Calculated properties

Calculations on orthorhombic CaIrPd in Imma with BLYP yield a density of states within about 0.2 eV of the Fermi energy of 0.624 states/eV per atom. Calculations on orthorhombic Sc5SeS4 in Immm with OFR2 yield a density of states within about 0.2 eV of the Fermi energy of 0.545 states/eV per atom. Calculations on tetragonal MnPt3 in P4/mmm with WC (remark: not the ground state) yield a density of states within about 0.2 eV of the Fermi energy of 1.133 states/eV per atom, a Fermi velocity averaged over the Fermi surface of 3.906 10⁵ m/s, a spin polarisation in the vicinity of the Fermi level of 39.88 %, a largest on-site spin moment of 3.306 Bohr magnetons and an atomic orbital magnetic moment (most magnetic element) of 0.085 Bohr magnetons. Measurements on MnPt3 (Pm-3m) find an ordered moment of 3.6 μB (for Mn). Calculations on tetragonal HfSiTe in P4/nmm with rVV10 yield a density of states within about 0.2 eV of the Fermi energy of 0.240 states/eV per atom. With WC, we obtain for HfCu2 in I4/mmm (on the lattice of HfAu2) a density of states within about 0.2 eV of the Fermi energy of 0.610 states/eV per atom and a Fermi velocity averaged over the Fermi surface of 2.671 10⁵ m/s. Calculations on tetragonal TiTa4Fe5 in P4/mmm with GGA-PBEsol yield a density of states within about 0.2 eV of the Fermi energy of 0.764 states/eV per atom, a spin polarisation in the vicinity of the Fermi level of 69.24 %, a G_VRH of 76.65 GPa, a Young's modulus E in the Hill approximation of 207.2 GPa, a single-crystal elastic constant C11 of 341.5 GPa and a single-crystal elastic constant C12 of 175.6 GPa. With r²SCAN, we obtain for tetragonal Y2As in P4/nmm a density of states within about 0.2 eV of the Fermi energy of 0.669 states/eV per atom, a G_VRH of 49.77 GPa, a Young's modulus E in the Hill approximation of 121.6 GPa, a single-crystal elastic constant C11 of 125.2 GPa, a single-crystal elastic constant C12 of 44.50 GPa and a single-crystal elastic constant C13 of 35.54 GPa. With r²SCAN, we obtain for monoclinic FeCo3Pt3 in Cm a density of states within about 0.2 eV of the Fermi energy of 0.756 states/eV per atom, a spin polarisation in the vicinity of the Fermi level of -60.59 % and a largest on-site spin moment of 3.125 Bohr magnetons. Calculations on trigonal Co4In3Sn2Sb in P3m1 with revTPSS yield a density of states within about 0.2 eV of the Fermi energy of 0.836 states/eV per atom. With HSE, we obtain for tetragonal Pt5Ni2 in I4/mmm (+1.5% uniaxial strain along [110], other dimensions held) (remark: doubtful: the cells may be in different spin or electronic states, so their differences needn't come from the stated change) a density of states within about 0.2 eV of the Fermi energy of 0.543 states/eV per atom, a spin polarisation in the vicinity of the Fermi level of -45.53 %, a largest on-site spin moment of 1.096 Bohr magnetons, an energy relative to the unstrained structure of -0.764 meV/atom and a uniaxial stress (+ tensile, − compressive) of 2.763 GPa. With GGA-PBEsol, we obtain for orthorhombic Cd7Cu in Fmmm a density of states within about 0.2 eV of the Fermi energy of 0.327 states/eV per atom. With N12, we obtain for Fe3Co3Pd2 in Fmmm a density of states within about 0.2 eV of the Fermi energy of 0.897 states/eV per atom, a spin polarisation in the vicinity of the Fermi level of -65.66 % and a largest on-site spin moment of 2.662 Bohr magnetons.